1. a-SiO2 with an OH site density of 4.1 sites/nm², reaction [C8H11O2Si]* + Ru(tmm)(CO)3 → [C8H11O2Si]Ru(tmm)(CO)2* + CO (Ru(tmm)(CO)3 = tricarbonyl(trimethylenemethane)ruthenium) at a full inhibitor layer of trimethoxy(phenyl)silane (bound by SiPh(OMe)3 + H* → SiC8H11O2* + CH4O; 2.1 per nm²), less one molecule per cell,, 1.45 nm² cell: optB88-vdW//r2SCAN+rVV10 (remark: not checked against measurements; an unconfirmed saddle; one patch of a glass that a learned potential made; the reference layer relaxed to a lower form; the slab has a lower form) transition-state energy relative to the separated reactants 1.41 eV, ΔE‡ (from the adsorbed state) 2.40 eV
2. bare Ru(0001), reaction Hf(NMe2)4 → Hf(NMe2)3* + NMe2* (Hf(NMe2)4 = tetrakis(dimethylamido)hafnium) at a full inhibitor layer of C6H6 (bound by C6H6 → C6H6*; 2.5 per nm²), less one molecule per cell,, 1.57 nm² cell: rev-vdW-DF2//r2SCAN+rVV10 (remark: not checked against measurements; the inhibitors move aside, over an unknown barrier) transition-state energy relative to the separated reactants -0.26 eV, ΔE‡ (from the adsorbed state) 0.41 eV, shift of the transition-state energy by the inhibitor, inhibited less uninhibited surface, each at its best site 2.30 eV, energy change of reaction from isolated reactants to adsorbed products -0.74 eV
3. β-Si3N4(0001) with surface group densities of 6.0 nm⁻² (OH) and 6.0 nm⁻² (NH), reaction O-[C3H9Si]* + MoO2Cl2 → O-MoOCl2(O[C3H9Si])* at a full inhibitor layer of (dimethylamino)trimethylsilane (bound by SiMe3(NMe2) + H* → SiC3H9* + C2H7N; 2.0 per nm²), 1.50 nm² cell: HSE06-D3(BJ)//r2SCAN+rVV10 (remark: not checked against measurements; the slab has a lower form) transition-state energy relative to the separated reactants 2.10 eV, ΔE‡ (from the adsorbed state) 2.60 eV, energy change of reaction from isolated reactants to adsorbed products -0.39 eV
4. bare W(110) surface, reaction Hf(NMe2)4 → C8H23HfN4* + H* (by C-H scission; Hf(NMe2)4 = tetrakis(dimethylamido)hafnium) at a full inhibitor layer of 1,3-diisopropylimidazol-2-ylidene (bound by IiPr → C9H15N2* + ½ H2; 1.3 per nm²), 1.48 nm² cell: optB88-vdW//r2SCAN+rVV10 (remark: not checked against measurements) transition-state energy relative to the separated reactants -0.52 eV, ΔE‡ (from the adsorbed state) 0.73 eV, shift of the transition-state energy by the inhibitor, inhibited less uninhibited surface, each at its best site 2.41 eV, energy change of reaction from isolated reactants to adsorbed products -1.52 eV